Simulation summary

CsNd<sub>8</sub>Co<sub>8</sub>Si<sub>8</sub> (Cmmm) by r2SCAN+rVV10 -> shear elastic modulus 16 GPa, tensile modulus 40 GPa
Sc4Hf3S12 (C2/m) by r2SCAN+rVV10 -> shear elastic modulus 28 GPa, tensile modulus 68 GPa
Sb<sub>2</sub>P<sub>2</sub>TeO<sub>8</sub>(PO<sub>4</sub>)<sub>2</sub>(P<sub>2</sub>O<sub>7</sub>) (R-3) by r2SCAN+rVV10 -> shear elastic modulus 49 GPa, tensile modulus 112 GPa
Ti<sub>5</sub>Te<sub>4</sub> (I4/m) by r2SCAN -> shear elastic modulus 28 GPa, tensile modulus 69 GPa